Simulation summary

| Formula | Space group | Method | Maximum local magnetic moment [μB] | Magnetization [T] | Lowest energy among non-FM spin configurations, referenced to FM [meV per magnetic atom] |
|---|---|---|---|---|---|
| SrCoN | No. 63 | r2SCAN+rVV10 | 1.40 | 0.00 | -181 |